compound  space group  theory  remark  E$_f$ [eV/atom]
ScLiGa2  R-3m  MS2  doubtful: it includes the strain energy of another functional's geometry  -0.43
WP  P$\bar{6}$m2  r2SCAN meta-GGA  -  -0.43
Sc2GeTe  R-3m  SCAN  -  -1.14
Ba$_2$ScBiO$_6$  R$\bar{3}$  MACE-MPA-0+D3(BJ) (machine-learned potential)  -  -2.67